Calculated properties

When the reaction O-SiH2I* + OH → O-SiH2(OH)* + I (ligand's substitution by a radical; following O-H* + SiH2I2 → O-SiH2I* + HI; the grafted Si is bonded to one O of the surface) on α-cristobalite SiO2(101) with 4.9 single silanols per nm² (1.63 nm² cell) is calculated with r2SCAN+rVV10 (remark: not checked against measurements; no saddle was found), the activation barrier (from the start of the path) is 0.00 eV and the overall barrier (largest rise from any state to a later one, desorption included) is 0.24 eV.
When the reaction Si2H6(g) + Cl* → SiH3* + SiH3Cl(g) (exchange with a surface group; the two bonds swap partners) at a surface Si atom on Cl-terminated Si(001)-(2×1) (surface cell area 2.36 nm²) is calculated with ωB97M-V//r2SCAN+rVV10 with a CCSD(T) cluster correction (remark: not checked against measurements), the activation barrier (from the adsorbed state) is 2.51 eV, the transition-state energy (relative to the separated reactants) is 2.26 eV and the reverse barrier (from the adsorbed products) is 2.67 eV.